Calculations on a two-dimensional crystal of WS2 (tungsten disulfide) (+1.5% uniaxial strain along a shortest lattice vector) with GGA-PBE yield a mean distance to the nearest neighbour of 2.415 Å, a height between the outermost atoms of 3.130 Å, a shortest distance from S to its first shell of neighbours of 2.415 Å, a longest distance from S to its first shell of neighbours of 2.428 Å and a transverse strain in the plane of -0.327 %. Calculations on ordered Hf0.25Zr0.75S2 [P1] (-2.4% uniaxial strain along [100], other dimensions held) with GGA-PBE yield a mean distance to the nearest neighbour of 2.538 Å, a shortest distance from Zr to its first shell of neighbours of 2.495 Å and a longest distance from Zr to its first shell of neighbours of 2.694 Å. With GGA-PBEsol, we obtain for AlSi2C6 [C222] (on the lattice of AlSi2O6) a mean distance to the nearest neighbour of 1.729 Å and a mean distance from the C site to its 2 nearest neighbours of 1.621 Å. Calculations on β-Si3N4 [P63/m] (+1.5% biaxial strain in the (0001) plane, other dimensions held) with GGA-PBE yield a mean distance to the nearest neighbour of 1.761 Å, a shortest distance from N to its first shell of neighbours of 1.760 Å and a longest distance from N to its first shell of neighbours of 1.768 Å. Calculations on ordered Hf0.5Zr0.5GeO4 [I-4m2] (on the lattice of HfZrSi2O8) with GGA-PBEsol yield a mean distance to the nearest neighbour of 1.767 Å and a mean distance from the Ge site to its 4 nearest neighbours of 1.707 Å. Calculations on CdAl2S4 [Fd-3m] (on the lattice of ZnAl2S4) with GGA-PBEsol yield a mean distance to the nearest neighbour of 2.370 Å and a mean distance from the Cd site to its 4 nearest neighbours of 2.395 Å. Calculations on Fe4Co3Pt [Cmmm] (+2% uniaxial strain along [010], other dimensions held) with GGA-PBE yield a mean distance to the nearest neighbour of 2.493 Å, a shortest distance from Co to its first shell of neighbours of 2.466 Å and a longest distance from Co to its first shell of neighbours of 2.511 Å. Calculations on CrSBr (chromium sulfide bromide) [Pmmn] (+1.6% uniaxial strain along [001], other dimensions held) with rev-vdW-DF2 yield a mean distance to the nearest neighbour of 2.424 Å, a shortest distance from S to its first shell of neighbours of 2.381 Å and a longest distance from S to its first shell of neighbours of 2.394 Å. Calculations on Na2Hf3Cl8 [R3m] (+4.5% biaxial strain in the (11-20) plane, other dimensions held) with r²SCAN yield a mean distance to the nearest neighbour of 2.636 Å, a shortest distance from Cl to its first shell of neighbours of 2.530 Å and a longest distance from Cl to its first shell of neighbours of 2.989 Å. Calculations on NiMo3 [P2/m] (on the lattice of WMo3) with GGA-PBEsol yield a mean distance to the nearest neighbour of 2.684 Å and a mean distance from the Ni site to its 8 nearest neighbours of 2.721 Å. With GGA-PBE, we obtain for CoAuC2Se2 [Pc] (-1.5% biaxial strain in the (001) plane, other dimensions held) a mean distance to the nearest neighbour of 1.989 Å, a shortest distance from C to its first shell of neighbours of 1.931 Å and a longest distance from C to its first shell of neighbours of 2.202 Å. With GGA-PBE, we obtain for ordered In0.5Ga0.25Al0.25Sb [Cm] (+4.5% biaxial strain in the (001) plane, other dimensions held) a mean distance to the nearest neighbour of 2.811 Å, a shortest distance from Al to its first shell of neighbours of 2.743 Å and a longest distance from Al to its first shell of neighbours of 2.820 Å. Calculations on M'-dysprosium tantalate (+2% biaxial strain in the (010) plane, other dimensions held) with GGA-PBEsol yield a mean distance to the nearest neighbour of 2.000 Å, a shortest distance from Dy to its first shell of neighbours of 2.326 Å and a longest distance from Dy to its first shell of neighbours of 2.556 Å. With r²SCAN, we obtain for a two-dimensional crystal of TiF3 (titanium trifluoride) (-2% biaxial strain in its plane) a mean distance to the nearest neighbour of 1.978 Å, a height between the outermost atoms of 2.053 Å, a shortest distance from F to its first shell of neighbours of 1.978 Å and a longest distance from F to its first shell of neighbours of 1.978 Å. With GGA-PBEsol, we obtain for AuCu3Sn4 [C2/m] (+3% shear strain between [010] and [100]) a mean distance to the nearest neighbour of 2.586 Å, a shortest distance from Cu to its first shell of neighbours of 2.492 Å and a longest distance from Cu to its first shell of neighbours of 2.801 Å. Calculations on BaH2GeO4 [I-42d] (on the lattice of SrH2GeO4) with r²SCAN yield a mean distance to the nearest neighbour of 1.436 Å and a mean distance from the Ba site to its 8 nearest neighbours of 2.666 Å. With GGA-PBEsol, we obtain for LiLa4AuO8 [Cmmm] (+4.5% uniaxial strain along [001], other dimensions held) a mean distance to the nearest neighbour of 2.246 Å, a shortest distance from Au to its first shell of neighbours of 2.025 Å and a longest distance from Au to its first shell of neighbours of 2.025 Å. Calculations on a two-dimensional crystal of ScSbSeTe2 (+0.5% uniaxial strain along a shortest lattice vector) with GGA-PBE yield a mean distance to the nearest neighbour of 2.906 Å, a height between the outermost atoms of 6.881 Å, a shortest distance from Sb to its first shell of neighbours of 2.964 Å, a longest distance from Sb to its first shell of neighbours of 3.074 Å and a transverse strain in the plane of -0.124 %. Calculations on Ir3Ni5 [Cmm2] with GGA-PBEsol yield a mean distance to the nearest neighbour of 2.493 Å, a lattice constant a of 5.191 Å, a lattice constant b of 7.243 Å, a lattice constant c of 5.067 Å and a mean distance from the Ni site to its 12 nearest neighbours of 2.559 Å. Calculations on HfWN2 [P-6m2] (+2.25% shear strain between [0001] and [11-20]) with GGA-PBE yield a mean distance to the nearest neighbour of 2.193 Å, a shortest distance from Hf to its first shell of neighbours of 2.321 Å and a longest distance from Hf to its first shell of neighbours of 2.382 Å. Calculations on Li4CaB2O6 [Pnnm] (+3% biaxial strain in the (100) plane, other dimensions held) with GGA-PBE yield a mean distance to the nearest neighbour of 1.665 Å, a shortest distance from Ca to its first shell of neighbours of 2.390 Å and a longest distance from Ca to its first shell of neighbours of 2.497 Å. With r²SCAN, we obtain for NbMoO4 [C2/m] (+2.4% biaxial strain in the (010) plane, other dimensions held) a mean distance to the nearest neighbour of 1.989 Å, a shortest distance from Nb to its first shell of neighbours of 1.984 Å and a longest distance from Nb to its first shell of neighbours of 2.069 Å. Calculations on TiMoN2 [P-3m1] (on the lattice of HfMoN2) with LDA yield a mean distance to the nearest neighbour of 2.195 Å and a mean distance from the Ti site to its 6 nearest neighbours of 2.187 Å. With GGA-PBE, we obtain for ordered NiGe0.25Si0.75 [R3] (+1% biaxial strain in the (0001) plane, other dimensions held) a mean distance to the nearest neighbour of 2.396 Å, a shortest distance from Ni to its first shell of neighbours of 2.376 Å and a longest distance from Ni to its first shell of neighbours of 2.908 Å.